Computed values

According to r2SCAN+rVV10, a film of cubic CaSe(100) on tetragonal AlInP₂(100) [zincblende (110)], lattice match 2 has an interface separation energy of 0.662 J/m², a shortest interatomic distance across the interface of 2.58 angstrom and a potential step due to the interface dipole of -1.58 eV.
According to DFT (r2SCAN), the Li₃Zn₂Be₈B₃O₁₆ (110) surface (P4̄, tetragonal) has a surface energy γ of 1.17 J/m².
At the HSE06 with spin-orbit coupling where it matters, at 300 K level, HgGa2O4 (Fd-3m) shows an n-type DOS effective mass md* at the HSE06 level of 0.21 m_0.
According to r2SCAN+rVV10, aluminium monoxycarbide (Pna2₁, orthorhombic) (partner: Ag(111)) has a Wad on Ag(111) (r²SCAN+rVV10) of 1.52 J/m², a wetting ratio Wad/2γ with Ag(111) (r²SCAN+rVV10) of 0.65 and a r2SCAN+rVV10 interfacial energy with Ag(111) of 1.82 J/m².
At the DFT (PBEsol) level, CrB-type zirconium monosilicide shows a formation energy of -1.03 eV/atom. In experiments on ZrSi (FeB type, Pnma), the formation enthalpy is -37 kcal/mol (298 K).
According to r2SCAN+rVV10, Fm-3m SrF2(111) on Fm-3m PbF2(111) has an interface separation energy of 0.943 J/m², a shortest interatomic distance across the interface of 2.48 angstrom and a potential step due to the interface dipole of -0.359 eV.
At the DFT (r2SCAN) level, the manganese boride Mn₅B₆ (Cmmm, orthorhombic) shows an average volume per atom of 8.2 Å³ per atom.
According to r2SCAN+rVV10, P4/mmm TiAlN2(001) [rock salt (100)] on Fm-3m HfB12(110) has an interface separation energy of 3.25 J/m², a shortest interatomic distance across the interface of 2.18 angstrom and a contact potential difference Φ(film) − Φ(substrate) of -2.74 eV.
At the r2SCAN+rVV10 with HSE06 band edges level, cubic Laves phase YPt₂(111) on a hexagonal K₃Sb(0001) substrate (remark: this method failed a lab check: a barrier's change between two metals on one substrate) shows a φBn of -0.323 eV and a φBp of 1.19 eV.
At the DD-r2SCANH with spin-orbit coupling level, YBiHf2O8 (Fmm2) shows a lowest direct band-to-band transition energy minus band gap in DD-r2SCANH of 0.14 eV.
According to r2SCAN+rVV10, Pnnm OsP2(010) on P63/mmc MoSe2(0001) has an interface separation energy of 0.418 J/m², a shortest interatomic distance across the interface of 3.22 angstrom and a potential step due to the interface dipole of 0.124 eV.
According to r2SCAN+rVV10, a film of cubic TiN(100) on cubic AgBr(100) has a shortest interatomic distance across the interface of 2.84 angstrom and a potential step due to the interface dipole of -1.20 eV.
At the r2SCAN+rVV10 level, I4/mmm Ba3In2O6(001) on I-42m Cu2CdGeTe4(001) shows an interface separation energy of 0.688 J/m², a shortest interatomic distance across the interface of 1.90 angstrom and a potential step due to the interface dipole of -1.36 eV.
At the a learned potential, on a structure that it relaxed and DFT didn't level, the thallium strontium yttrium oxide Tl₃Sr₂YO₈ (P2₁/m, monoclinic) (partner: Pt(111)) shows a MLIP work of adhesion Wad with Pt(111) (MLIP-relaxed structure, no DFT relaxation) of 2.14 J/m², a MLIP wetting ratio with Pt(111) (MLIP-relaxed structure, no DFT relaxation) of 0.49 and a specific interfacial energy with the (111) face of platinum from an ML force field (geometry optimised by the force field rather than DFT) of 1.19 J/m².
According to HSE06+SOC, the interface of InₓAl₁₋ₓAs (x = 0.875) with In₀.₂₅Al₀.₇₅As₀.₂₅Sb₀.₇₅ (substrate: In₀.₈₇₅Al₀.₁₂₅As(001)) has a conduction-band offset (second layer minus the first layer) of 1.18 eV, a valence-band offset (first layer minus the second layer) of -0.345 eV, a calculated band gap of the first layer of 0.567 eV and a calculated band gap of the second layer of 1.40 eV.
At the DFT (PBEsol) level, the cobalt gallium carbide Co₃GaC (Pm3̄m, cubic) shows a formation energy of -0.17 eV/atom.
At the DFT (r2SCAN) level, Hf3Y on amorphous ZrO2 (remark: a learned potential made the glass) shows a work function of the metal surface exposed by separating the interface of 3.27 eV and a W_sep (unrelaxed) of 4.14 J/m².
At the r2SCAN+rVV10 with HSE06 band edges level, P63/mmc NiAs(10-10) on P-4m2 InGaP2(100) [zincblende (110)] (remark: this method failed a lab check: a barrier's change between two metals on one substrate) shows a φBn of 0.966 eV and a φBp of 0.815 eV.
At the r2SCAN+rVV10 level, a film of hexagonal PtSn(101̄0) on tetragonal AlInP₂(112) [zincblende (110)] shows a shortest interatomic distance across the interface of 2.49 angstrom and a potential step due to the interface dipole of -0.643 eV.
At the r2SCAN+rVV10 level, a film of cubic AgBr(111) on hexagonal CdS(101̄0) shows an interface separation energy of 0.763 J/m², a shortest interatomic distance across the interface of 2.42 angstrom and a potential step due to the interface dipole of 0.0198 eV.
According to r2SCAN+rVV10, a film of B1 MgO(100) on trigonal MgBe₂N₂(101̄1) has an interface separation energy of 1.35 J/m², a shortest interatomic distance across the interface of 1.75 angstrom and a potential step due to the interface dipole of -0.941 eV.
At the hybrid DFT (HSE06) level, sodium lanthanum oxide (I4₁/amd, tetragonal) shows a calculated direct band gap of 4.63 eV and a calculated E_gap with SO coupling of 4.52 eV.
According to DFT (r2SCAN), ZrCuSiAs-type SmMnAsO (P4/nmm) has an average volume per atom of 18.0 Å³ per atom.
According to r2SCAN+rVV10 with HSE06 band edges, the γ-Ca₂GeO₄(101)/orthorhombic SrZnO₂(101) interface has a valence-band offset (film minus the substrate) of -1.51 eV and a conduction-band offset (film minus the substrate) of 0.0903 eV.